Computed values

Task: estimate the hybrid DFT (HSE06) result for interstitial O in wurtzite AlN (P63mc) (net spin 1 μB at charge -1 and 0 μB at charge -2, in a metastable form at charge -1) (remark: one charge is never the lowest (negative U); such energies were too low in their lab check).
Answer: Eem for electron capture at q = -1 (vertical, if radiative) 1.61 eV, E_abs for electron photoemission to the conduction band from q = -2 (vertical) 4.20 eV, vertical emission energy for radiative hole capture at charge state -2 1.39 eV and optical ionization energy (vertical) for hole detrapping from charge -1 3.99 eV

Task: estimate the DFT (r2SCAN) result for Fe_{i} in α-Al2O3 (R-3c, No. 167) (total magnetization (μB): 3 for q = +1, 2 for q = 0) (remark: such energies were too low in their lab check).
Answer: Eem for electron capture at q = +1 (vertical, if radiative) 0.31 eV, E_abs for electron photoemission to the conduction band from q = 0 (vertical) 2.71 eV, vertical emission energy for radiative hole capture at charge state 0 4.44 eV and optical ionization energy (vertical) for hole detrapping from charge +1 6.84 eV